Formula & Symmetry & System & Method & Remark & Substitutional energy [eV] \\
\hline
Mn$_{23}$C$_6$ & Fm$\bar{3}$m & Fe dopant on a Mn site (3-fold site), 1 out of 23 & r²SCAN & doubtful & 0.0 \\